With r²SCAN+rVV10//rev-vdW-DF2, we obtain for atomic F adsorbed on Ru/Si-terminated CsCl-type RuSi(110) (remark: the same calculation in rev-vdW-DF2 missed its lab check on binding energies) a harmonic Gibbs free energy of adsorption at 10 Pa and 200 °C of -3.50 eV, a harmonic Gibbs free energy of adsorption at 10 Pa and 300 °C of -3.29 eV and a harmonic Gibbs free energy of adsorption at 10 Pa and 400 °C of -3.09 eV.